Computed values

compound; symmetry; theory; remark; highest zone-center phonon frequency [cm⁻¹]
LaYScAlO6; R3; DFT (PBEsol); without LO-TO splitting; 712